CrLi₄GeO₆ (C2, No. 5); r²SCAN+U; electron mass (at 10° from [101]): 4.3 m_e; electron mass (along b): 12 m_e; electron mass (at 9° from [10−1]): 17 m_e
V₃Cu₅TlO₁₃ (P1̄, No. 2); r²SCAN; electron mass (at 13° from the normal to the bc plane): 29 m_e
PdNiSc₂Sb₂ (Pm, No. 6); r²SCAN; electron mass (at 22° from the normal to the bc plane): 0.59 m_e; electron mass (along b): 1.1 m_e; electron mass (at 3° from [10−1]): 1.2 m_e
MoNa₄O₅ (I4, No. 79); r²SCAN; electron mass (in the ab plane): 8.0 m_e; electron mass (along c): 36 m_e
AcAgO2 (P63/mmc); r²SCAN; electron mass (in the ab plane): 0.71 m_e; electron mass (along c): 0.58 m_e
Ba8As5Br (I-4); r²SCAN+rVV10; electron mass (in the ab plane): 1.1 m_e; electron mass (along c): 0.32 m_e
CuCeTlSe₃ (Cmcm, No. 63); r²SCAN+rVV10; electron mass (along a): 14 m_e
C₁₃H₁₅NO₄ (P1̄, No. 2); r²SCAN+rVV10; electron mass (at 21° from [011]): 7.7 m_e; electron mass (at 15° from [11−1]): 23 m_e; electron mass (at 16° from [101]): 26 m_e
InGeF3 (Cm); r²SCAN+rVV10; electron mass (along b): 0.75 m_e; electron mass (at 10° from [101]): 0.85 m_e; electron mass (at 23° from [10−1]): 1.4 m_e
MnHCO₃ (P2₁/c, No. 14); r²SCAN+U+rVV10; electron mass (along a): 3.6 m_e; electron mass (normal to the ab plane): 9.8 m_e; electron mass (along b): 14 m_e
Ge₃S₂Cl₂ (C2/m, No. 12); r²SCAN+rVV10; electron mass (along b): 0.24 m_e; electron mass (along c): 0.24 m_e; electron mass (normal to the bc plane): 0.69 m_e
Pu₂CeNa₃S₆ (C2/m, No. 12); r²SCAN; electron mass (along b): 8.1 m_e; electron mass (along a): 13 m_e
CoC2O4·2H2O (C2/c); r²SCAN+U+rVV10; electron mass (at 9° from [101]): 3.3 m_e; electron mass (at 3° from [10−1]): 5.6 m_e; electron mass (along b): 8.0 m_e
C5H6N2OSe (P21/c); r²SCAN+rVV10; electron mass (along b): 3.0 m_e; electron mass (at 14° from a): 3.0 m_e; electron mass (at 14° from the normal to the ab plane): 6.0 m_e
GaMgLiF₆ (P4₂nm, No. 102); r²SCAN; electron mass (in the ab plane): 0.64 m_e; electron mass (along c): 0.60 m_e
Cd4ZnSe5 (R3m); r²SCAN+rVV10; electron mass (in the ab plane): 0.11 m_e; electron mass (along c): 0.11 m_e
K₄HCl₂F (P2/m, No. 10); r²SCAN+rVV10; electron mass (along b): 0.86 m_e; electron mass (at 8° from the normal to the ab plane): 1.0 m_e; electron mass (at 8° from a): 1.2 m_e
ErSm₂K₃Te₆ (C2/m, No. 12); r²SCAN+rVV10; electron mass (along a): 0.41 m_e; electron mass (along b): 0.41 m_e; electron mass (normal to the ab plane): 0.73 m_e
RuSc₂LiO₆ (P2₁/c, No. 14); r²SCAN; electron mass (along b): 2.3 m_e; electron mass (at 2° from a): 5.8 m_e; electron mass (at 2° from the normal to the ab plane): 38 m_e
Ni₂Sr₃O₅ (Immm, No. 71); r²SCAN+U; electron mass (along b): 0.31 m_e; electron mass (along c): 3.8 m_e; electron mass (along a): 13 m_e
Pb2SnCl8 (C2/m); r²SCAN+rVV10; electron mass (along b): 0.48 m_e; electron mass (at 27° from the normal to the ab plane): 2.2 m_e; electron mass (at 6° from [10−1]): 7.7 m_e
CaSnSe2 (R-3m); r²SCAN+rVV10; electron mass (in the ab plane): 0.20 m_e; electron mass (along c): 0.65 m_e
CoFr₂S₂ (Ibam, No. 72); r²SCAN+rVV10; electron mass (along c): 2.1 m_e; electron mass (along b): 14 m_e; electron mass (along a): 15 m_e
C₆H₁₈Cl₄P₂Re (P2₁/c, No. 14); r²SCAN+rVV10; electron mass (along b): 21 m_e; electron mass (at 22° from [101]): 22 m_e
Zn₃Rb₂GeP₄ (C222, No. 21); r²SCAN; electron mass (along a): 0.19 m_e; electron mass (along c): 0.19 m_e; electron mass (along b): 3.8 m_e
Cu₃Ba₂O₄F₂ (I4/mmm, No. 139); r²SCAN; electron mass (in the ab plane): 0.76 m_e
Ba2B5O9Cl (Pnn2); r²SCAN; electron mass (along b): 0.70 m_e; electron mass (along c): 0.80 m_e; electron mass (along a): 0.85 m_e
CaMg2RuH8 (P-3m1); r²SCAN; electron mass (in the ab plane): 0.74 m_e; electron mass (along c): 0.60 m_e
C₁₄H₁₄N₂O₃ (P1̄, No. 2); r²SCAN+rVV10; electron mass (at 5° from [110]): 1.4 m_e; electron mass (at 25° from [1−10]): 22 m_e
La2Ti2O7 (C2/m); r²SCAN; electron mass (at 19° from [10−1]): 2.6 m_e; electron mass (at 2° from [101]): 3.8 m_e; electron mass (along b): 10 m_e
La4Si2O7Se3 (I41/amd); r²SCAN; electron mass (in the ab plane): 6.8 m_e; electron mass (along c): 1.8 m_e
ZrCu₄Se₄ (I4̄2m, No. 121); r²SCAN; electron mass (in the ab plane): 0.36 m_e; electron mass (along c): 6.2 m_e